We ran r2SCAN+rVV10 on Sr₅P₈ (space group C2/m, #12) and found that its isochoric specific heat at 298 K is 0.427 J/(g K). When HfSeS (space group P2₁/m, #11) is calculated with r2SCAN+rVV10, the isochoric specific heat at 298 K is 0.240 J/(g K). We ran r2SCAN on RhBiSe (space group P2₁3, #198) and found that its isochoric specific heat at 298 K is 0.182 J/(g K). When RhCrZnO₄ (space group Imma, #74) is calculated with r2SCAN+U, the isochoric specific heat at 298 K is 0.448 J/(g K). We ran r2SCAN+rVV10 on CdHg₂MgS₄ (space group I4̄2m, #121) and found that its isochoric specific heat at 298 K is 0.275 J/(g K). We ran r2SCAN on Ag₃BO₃ (space group R3̄c, #167) and found that its isochoric specific heat at 298 K is 0.344 J/(g K). We ran r2SCAN+U on SrCo2Fe(PO4)3 (space group Imma) and found that its isochoric specific heat at 298 K is 0.584 J/(g K). We ran r2SCAN+U on SrCrF4 (space group I4/mcm) and found that its isochoric specific heat at 298 K is 0.606 J/(g K). We ran r2SCAN on rhombohedral SmOF and found that its isochoric specific heat at 298 K is 0.340 J/(g K). When Ag2GeTeO6 (space group R3) is calculated with r2SCAN, the isochoric specific heat at 298 K is 0.373 J/(g K). When HgLiPO₄ (space group P4̄2₁m, #113) is calculated with r2SCAN+rVV10, the isochoric specific heat at 298 K is 0.395 J/(g K). We ran r2SCAN on La₂O₆S (space group C2/c, #15) and found that its isochoric specific heat at 298 K is 0.400 J/(g K). We ran r2SCAN+rVV10 on In₄AsP₃ (space group P4̄3m, #215) and found that its isochoric specific heat at 298 K is 0.291 J/(g K). We ran r2SCAN on SrY2S4 (space group Pnma) and found that its isochoric specific heat at 298 K is 0.412 J/(g K). When AlFeGd₃S₇ (space group P6₃, #173) is calculated with r2SCAN, the isochoric specific heat at 298 K is 0.349 J/(g K). When MnTe₆O₁₃ (space group R3̄, #148) is calculated with r2SCAN+U, the isochoric specific heat at 298 K is 0.385 J/(g K).